{"formula": "Cs₄CdBi₂", "sg": "#166", "xc": "r2SCAN shifted to the HSE06 gap + SOC", "refractive index at 589 nm (across c)": 2.71, "refractive index at 589 nm (along c)": 4.22}
{"formula": "Ti₄PTe₅", "sg": "#12", "xc": "DFT (r2SCAN)", "resistivity times mean free path along worst axis [×10⁻¹⁶ Ω m²]": 96.9}
{"formula": "NaBrF6", "sg": "C2/m", "xc": "hybrid DFT (HSE06)", "calculated band gap [eV]": 5.0}
{"formula": "TiTa₃C₄", "sg": "#221", "xc": "DFT (r2SCAN)", "bulk modulus [GPa]": 323}
{"formula": "RbNaTl₂Cl₄", "sg": "#10", "xc": "r2SCAN+rVV10", "field gradient Vzz (Rb) [×10²¹ V/m²]": -2.44, "field gradient's asymmetry (Rb)": 0.37, "quadrupole coupling size (Rb) [MHz]": 7.88, "highest NQR line (Rb) [MHz]": 4.03, "field gradient Vzz (Na) [×10²¹ V/m²]": 0.21, "field gradient's asymmetry (Na)": 0.68}
{"formula": "MgMn2AsO4", "sg": "C2/c", "xc": "r2SCAN+U", "states at the Fermi level [per eV per atom]": 0.017}
{"formula": "Ni₃Pt", "sg": "#194", "xc": "DFT (r2SCAN)", "bulk modulus [GPa]": 206}
{"formula": "C₁₅H₁₈O₃S", "sg": "#4", "xc": "r2SCAN+rVV10", "calculated least direct gap [eV]": 4.01}
{"formula": "Li₂PdBr₅", "sg": "#63", "xc": "r2SCAN+rVV10", "mean Bader charge (Li) [e]": 0.91, "mean Bader charge (Pd) [e]": 0.62, "mean Bader charge (Br) [e]": -0.49}
{"formula": "Na₂Li₂SrBi₂", "sg": "#166", "xc": "r2SCAN+rVV10 shifted to the HSE06 gap", "refractive index at 589 nm (across c)": 4.11, "refractive index at 589 nm (along c)": 4.48}
{"formula": "antiperovskite Sr3PbO", "sg": "Pm-3m", "xc": "r2SCAN+rVV10", "permittivity at 633 nm (ε1)": 8.5, "permittivity at 633 nm (ε2)": 9.0}
{"formula": "Sc3Mn2RuGe3", "sg": "Amm2", "xc": "DFT (r2SCAN)", "nearest neighbours (Ru–Ge) [Å]": 2.53, "nearest neighbours (Mn–Ge) [Å]": 2.55, "nearest neighbours (Sc–Ge) [Å]": 2.75}
{"formula": "MnPd₃Cu", "sg": "#15", "xc": "DFT (r2SCAN)", "states at the Fermi level per eV per atom of its element (Mn 3d)": 0.14, "states at the Fermi level per eV per atom of its element (Pd 4d)": 0.27, "states at the Fermi level per eV per atom of its element (Cu 3d)": 0.15}
{"formula": "URuAsO", "sg": "P4/nmm", "xc": "DFT (r2SCAN)", "sizes of spin moments (with spin-orbit coupling, U) [μB]": 1.79}
{"formula": "Ba₂CePoO₆", "sg": "#148", "xc": "DFT (r2SCAN)", "mean Bader charge (Ba) [e]": 1.59, "mean Bader charge (Ce) [e]": 2.31, "mean Bader charge (Po) [e]": 2.37, "mean Bader charge (O) [e]": -1.31}
{"formula": "Sr₈CaMg₂", "sg": "#12", "xc": "DFT (r2SCAN)", "net magnetic moment [μB per atom]": 0.1}
{"formula": "Tl₂TiGe₃O₉", "sg": "#176", "xc": "DFT (r2SCAN)", "formation energy [eV per atom]": -1.9}
{"formula": "Sc₅Al₂As", "sg": "#140", "xc": "DFT (r2SCAN)", "remark": "metallic, and in good metals electrons carry most of the heat", "bulk over shear modulus": 1.55, "longitudinal sound speed [km/s]": 6.20, "transverse sound speed [km/s]": 3.65, "mean sound speed [km/s]": 4.05, "Debye temperature [K]": 440, "minimum lattice thermal conductivity [W/(m K)]": 1.0}
{"formula": "CaAsO₃", "sg": "#1", "xc": "DFT (r2SCAN)", "nearest neighbours (As–O) [Å]": 1.69, "nearest neighbours (Ca–O) [Å]": 2.24}
{"formula": "GaAlO₃", "sg": "#33", "xc": "DFT (r2SCAN)", "hole mass (along a) [m_e]": 7.7, "hole mass (along c) [m_e]": 13, "hole mass (along b) [m_e]": 24}
{"formula": "WCo₂Ru", "sg": "#123", "xc": "DFT (r2SCAN)", "states at Fermi level with spin-orbit coupling [per eV per atom]": 0.52, "cohesive energy with spin-orbit coupling [eV/atom]": 5.64}
{"formula": "Cs₄SnSiSe₆", "sg": "#8", "xc": "r2SCAN+rVV10", "electrons per atom (filled shells, Cs 5p)": 6.0, "band centre from the valence band top (filled shells, Cs 5p) [eV]": -7.76, "electrons per atom (filled shells, Sn 5s)": 1.2, "band centre from the valence band top (filled shells, Sn 5s) [eV]": -7.69, "electrons per atom (filled shells, Sn 5p)": 2.1, "electrons per atom (filled shells, Si 3p)": 2.3}
{"formula": "Sm₃Ir₂Si₂", "sg": "#63", "xc": "DFT (r2SCAN)", "interband ε2 (0.5 eV)": 35, "interband ε2 (0.75 eV)": 39, "interband ε2 (1 eV)": 27, "interband ε2 (1.25 eV)": 26, "interband ε2 (1.5 eV)": 24, "interband ε2 (2 eV)": 17}
{"formula": "Ca2Au3Al4Si2", "sg": "Cmmm", "xc": "DFT (r2SCAN)", "calculated band gap [eV]": 0.0}
{"formula": "Y₂Ru₃Zn", "sg": "#166", "xc": "DFT (r2SCAN)", "width of hyperbolic range [eV]": 0.00, "mean interband ε2 from 800 to 2500 nm": 50}
{"formula": "saltonseaite (K₃NaMnCl₆)", "xc": "r2SCAN+U+rVV10", "electron mass (in the ab plane) [m_e]": 34, "electron mass (along c) [m_e]": 34}
{"formula": "ZrPdAl₂", "sg": "#63", "xc": "DFT (r2SCAN)", "electrons per atom (filled shells, Zr 4d)": 3.0, "band centre from the Fermi level (filled shells, Zr 4d) [eV]": -2.28, "electrons per atom (filled shells, Pd 4d)": 9.2, "band centre from the Fermi level (filled shells, Pd 4d) [eV]": -4.43, "electrons per atom (filled shells, Al 3p)": 2.3, "band centre from the Fermi level (filled shells, Al 3p) [eV]": -3.37}
{"formula": "TlCaCo₂Cl₈", "sg": "#2", "xc": "r2SCAN+U+rVV10", "electron mass (at 7° from b) [m_e]": 7.0, "electron mass (at 8° from the normal to the ab plane) [m_e]": 20, "electron mass (at 18° from the normal to the bc plane) [m_e]": 39}
{"formula": "PdPtB", "sg": "#31", "xc": "DFT (r2SCAN)", "unscreened plasma energy of free electrons [eV]": 5.56, "least unscreened plasma energy over polarisations [eV]": 4.15, "lowest plasmon [eV]": 21.64, "sunlight absorbed by an opaque piece [%]": 47, "daylight through a 10 nm film [%]": 26, "width of hyperbolic range [eV]": 0.40}
{"formula": "SrGdCuSe₃", "sg": "#62", "xc": "r2SCAN+rVV10", "formation energy [eV per atom]": -1.8}
{"formula": "Sr₂Ag₆Al₃", "sg": "#167", "xc": "DFT (r2SCAN)", "states at the Fermi level [per eV per atom]": 0.34}
{"formula": "YSc₄Pd₅", "sg": "#123", "xc": "DFT (r2SCAN)", "colour CIELAB (L*)": 72, "colour CIELAB (a*)": 7, "colour CIELAB (b*)": 22, "colour CIELAB (C*)": 23}